First-principles data

We ran WC on MgAlInTe4 (space group Ama2) and found that its me* is 0.17 m0.
When a 2D slab of BiSeI (space group P2_1/m) (1-layer-thick film) is calculated with rVV10, the me* is 0.23 m0.